DFT results

Calculations on CH₂CH₂C(O)CHCCCH(ads) on Ir(100) with r2SCAN+rVV10//rev-vdW-DF2 (remark: the same calculation in rev-vdW-DF2 missed its lab check) yield a formation energy (against CH4(g), H2O(g) and H2(g)) of 6.79 eV.